{"formula": "AgTiF6", "sg": "P-1", "case": "start: r²SCAN", "xc": "spin-polarised G0W0 from r2SCAN", "E(lowest empty d) − E_CBM (G0W0, r2SCAN starting point) [eV]": 0.00}
{"formula": "Mn5O8", "sg": "C2/m", "case": "start: r²SCAN", "xc": "spin-polarised G0W0 from r2SCAN", "E(lowest empty d) − E_CBM (G0W0, r2SCAN starting point) [eV]": 0.00}